Computed values

Crystal; Symmetry; Method; Mass per unit volume [g cm⁻³]; E_hull (compound itself excluded from the hull) [meV per atom]; Cohesive energy [eV per atom]
Na2AgTaTe4; P-42m; r2SCAN+rVV10; 3.97; 106; 3.48